LiMg3Pb2(111) surface in Pn-3m, No. 224 / r²SCAN / work function: 4.01 eV
Ca2RuGa3(21-30) surface in P63/mmc, No. 194 / r²SCAN / work function: 3.25 eV
AsTe(210) surface in Fm-3m, No. 225 / r2SCAN+rVV10 / work function: 4.44 eV
Cu6Sn5(510) surface in C2/c, No. 15 / r²SCAN / work function: 4.53 eV
Zr2Ni(001) surface in I4/mmm, No. 139 / r²SCAN / work function: 4.14 eV
ScNi2In(110) surface in Fm-3m, No. 225, nonmagnetic calculation / r²SCAN / work function: 4.01 eV
ZrNi4As2 in P42/mnm, (211) surface / r²SCAN / work function: 4.51 eV
Ba6Bi3O(110) surface in Cmc21, No. 36 / r2SCAN+rVV10 / work function: 2.61 eV
Ni3Sn(100) surface in Pmmn, No. 59, nonmagnetic calculation / r²SCAN / work function: 4.79 eV
Ti5CuSb3(11-20) surface in P63/mcm, No. 193 / r²SCAN / work function: 4.29 eV
Mn3Pt(0001) surface in P63/mmc, No. 194 / r²SCAN / work function: 4.54 eV
Co7Al3 in C2/m, (100) surface / r²SCAN / work function: 4.40 eV
Zr5O2(100) surface in C2/c, No. 15 / r²SCAN / work function: 3.31 eV
Y2AlGe3(103) surface in Pnma, No. 62 / PBEsol / work function: 3.49 eV
Cd6In(111) surface in P4/mmm, No. 123 / r²SCAN / work function: 3.97 eV
Ti3Nb2C4(001) surface in C2/m, No. 12 / r²SCAN / work function: 3.42 eV
YMg4Pd(001) surface in Pmma, No. 51 / r²SCAN / work function: 3.22 eV
CaCu2Al3(11-21) surface in P6/mmm, No. 191 / r²SCAN / work function: 4.01 eV
BiIrO4(100) surface in P21/c, No. 14 / r²SCAN / work function: 4.92 eV
Ba8Bi4O3(10-1) surface in C2, No. 5 / r2SCAN+rVV10 / work function: 2.11 eV
TbNi2Si2(103) surface in I4/mmm, No. 139, nonmagnetic calculation / r²SCAN / work function: 4.14 eV
BaSr2Au2 in P21/m, (10-1) surface / r²SCAN / work function: 2.59 eV
Th2Ge(211) surface in I4/mcm, No. 140 / r²SCAN / work function: 3.44 eV
Ti3N2(01-12) surface in R-3c, No. 167 / PBEsol / work function: 3.14 eV